Simulation summary

crystal & symmetry & system & method & result \\
\hline
InGa$_4$NAs$_4$ & R3m & - & DFT-r2SCAN & lattice constant a 3.918 Å; lattice constant c 47.84 Å \\
MgTe & R3m & Cl substituting for Te (site 3 of 3), 1 in 12 & DFT-r2SCAN & lattice constant a 4.566 Å; lattice constant c 33.34 Å; mean distance from the doped site to its 4 nearest neighbours 2.694 Å; change in volume per atom -1.089 % \\